PBEsol run on Zr₂PbBaO₆ [Amm2] finished: volume = 14.5 Å³/atom